At the SevenNet-0 (machine-learned potential) level, YScO3 (Imma) shows a heat of formation of -3.52 eV per atom.
At the hybrid DFT (HSE06) level, W2Si3C5 (R3m) shows a heat of formation of 0.14 eV per atom.
At the DFT (r2SCAN) level, cadmium cyanamide (R-3m, no. 166) shows a heat of formation of -0.05 eV per atom.
At the MACE-MPA-0+D3(BJ) (machine-learned potential) level, BaCaO2 (P63/mmc, no. 194) shows a heat of formation of -2.89 eV per atom.
At the MS-B86bl level, Ta2W2Mo (C2/m, no. 12) shows a heat of formation of -0.10 eV per atom.
According to DFT (PBEsol), ZrTi2PdO (I4/mcm, no. 140) has a heat of formation of -1.43 eV per atom.
According to DFT (PBEsol), BaAu2O2 (I41/amd, no. 141) has a heat of formation of -1.15 eV per atom.
According to MS2, Mn3RuSn8 (P422, no. 89) (remark: doubtful: it includes the strain energy of another functional's geometry) has a heat of formation of -0.16 eV per atom.